DFT results

compound	space group	system	method	distance from Fe to C (the 8th to 10th nearest C) [Å]	stretching force constant between Fe and C (the 8th to 10th nearest C) [eV/Å²]
carbon	Fd-3m	iron interstitial, charge +2	r²SCAN	1.97	11.9